Ba2CaTi3O9 (Cmmm, #65), shear strain of +2.4% between the [001] and [100] directions / AM05 / directional harmonic mean hole mass ⟨1/m_h*⟩⁻¹ 1.144 m_0
CaCN2 (R-3m) / DFT-PBEsol / directional harmonic mean hole mass ⟨1/m_h*⟩⁻¹ 0.835 m_0
IrSbTe (Pca2_1, #29) / SCAN (remark: doubtful) / directional harmonic mean hole mass ⟨1/m_h*⟩⁻¹ 0.264 m_0
Cs2Au2I3Cl3 (Fmm2, #42) / DFT (LDA) / directional harmonic mean hole mass ⟨1/m_h*⟩⁻¹ 1.244 m_0
MgZnW2O8 (P2, #3), -1.2% [001] uniaxial strain / DFT-PBE / directional harmonic mean hole mass ⟨1/m_h*⟩⁻¹ 2.288 m_0
ScAlO3 (C2/m, #12) / DFT-PBE (remark: doubtful) / directional harmonic mean hole mass ⟨1/m_h*⟩⁻¹ 2.211 m_0
HfSeS (P-3m1), +3% biaxial strain in the (0001) plane / LDA (VWN) / directional harmonic mean hole mass ⟨1/m_h*⟩⁻¹ 0.263 m_0
Hf2SnS3Se3, sheet, +1.5% biaxial strain in its plane / DFT-r2SCAN / directional harmonic mean hole mass ⟨1/m_h*⟩⁻¹ 0.275 m_0 / strain energy 4.743 meV atom⁻¹ / mean in-plane 2D stress (positive = tensile) 1.297 N/m